PET-OMat-S (machine-learned potential) gives GeHf5N8 [I-4] (-2.25% biaxial strain in the (001) plane, other dimensions held) a strain energy Es of 10.27 meV per atom and a mean biaxial stress (tension positive) of -4.309 GPa.
SevenNet-l3i5 (machine-learned potential) gives C15 V2Zr [Fd-3m, cubic] (under biaxial strain of +1% in the (110) plane) a strain energy Es of 0.085 meV per atom and a mean biaxial stress (tension positive) of 0.047 GPa.
PET-OMAD-S (machine-learned potential) predicts that AuPd [R-3m, rhombohedral] (uniaxially strained by +1.2% along [1-100]) has a strain energy Es of 0.793 meV per atom and a uniaxial tensile stress (negative in compression) of 1.332 GPa.
PET-OMAD-S+D3(BJ) (machine-learned potential) predicts that AlScO3 [R32, rhombohedral] (ε_biax = +2% in the (0001) plane, all other strains zero) has a strain energy Es of 12.74 meV per atom and a mean biaxial stress (tension positive) of 9.987 GPa.
DFT-LDA gives AgKBr2 [P-3m1, trigonal] (under biaxial strain of +0.75% in the (0001) plane) a strain energy Es of 0.474 meV per atom and a mean biaxial stress (tension positive) of 0.376 GPa.
DFT (PBEsol) gives SnSiC2 [P63mc] (-0.8% biaxial strain in the (0001) plane) a strain energy Es of 2.211 meV per atom and a mean biaxial stress (tension positive) of -3.391 GPa.
Stillinger-Weber (force field) predicts that ordered Cd0.5Hg0.5S0.5Te0.5 [Pmm2, orthorhombic] (under biaxial strain of +1% in the (001) plane) has a strain energy Es of 1.119 meV per atom and a mean biaxial stress (tension positive) of 0.616 GPa.
PET-OMAD-S+D3(BJ) (machine-learned potential) gives scheelite-type HfGeO4 (ε_biax = +3% in the (001) plane, all other strains zero) a strain energy Es of 32.35 meV per atom and a mean biaxial stress (tension positive) of 16.08 GPa.